Calculated properties

L12 PtNi3 in Pm-3m, Ga substituting for Pt, 1 in 8
functional: GGA-PBEsol
substitution energy E$_{sub}$: -0.86 eV

In$_{7}$Te$_{10}$ in R32, Pb$_{Te}$ (site 4 of 5), 1 in 20
functional: PET-OMat-S (machine-learned potential)
substitution energy E$_{sub}$: 1.26 eV

Ca$_{6}$SeTe$_{5}$ in C2/m, I$_{Te}$ (site 1 of 3), 1 in 20
functional: r2SCAN+D3(BJ)
remark: doubtful: it includes the strain energy of another functional's geometry
substitution energy E$_{sub}$: 0.63 eV

Co$_{2}$AsTe$_{2}$, Al$_{As}$ in a sheet, 1 in 7
functional: r2SCAN+SOC
remark: doubtful: it includes the strain energy of another functional's geometry
substitution energy E$_{sub}$: 0.45 eV